When Sc2Ni2BiSb in Pm is calculated with DFT-r2SCAN, the electron density of states mass is 2.7 m_e, the effective density of conduction states at 300 K is 1.1e+20 per cm³, the distance to the next conduction band is 0.00 eV, the hole mass is 0.41 m_e, the hole density of states mass is 1.2 m_e and the effective density of valence states at 300 K is 3.1e+19 per cm³. We ran r2SCAN+rVV10 on Cs3In2I7 in I4/mmm and found that its reflectance (450 nm) is 13 %, its reflectance (550 nm) is 13 %, its reflectance (633 nm) is 9 % and its reflectance (650 nm) is 9 %. We ran r2SCAN+rVV10 on C18H28N4O8 in P-1 and found that its electrons per atom (filled shells, C 2p) is 2.6, its band centre from the valence band top (filled shells, C 2p) is -4.65 eV, its electrons per atom (filled shells, H 1s) is 0.6, its band centre from the valence band top (filled shells, H 1s) is -5.26 eV, its electrons per atom (filled shells, O 2p) is 4.7 and its band centre from the valence band top (filled shells, O 2p) is -2.91 eV. We ran DFT-r2SCAN on HfZr2CoCu2Al3 in Amm2 and found that its field gradient Vzz (Cu) is -3.75 ×10²¹ V/m², its field gradient's asymmetry (Cu) is 0.26, its quadrupole coupling size (Cu) is 20.0 MHz and its highest NQR line (Cu) is 10.1 MHz.